Q: What does DFT (r2SCAN) give for BeZn2P2 in I-42d?
A: The misfit strain for the best symmetry-preserving match to Si(001) is 2.0 %, the misfit strain for the best simple symmetry-preserving match to Si(001) is 2.0 % and the epitaxial strain on Si(001) (best simple match) is 2.0 %.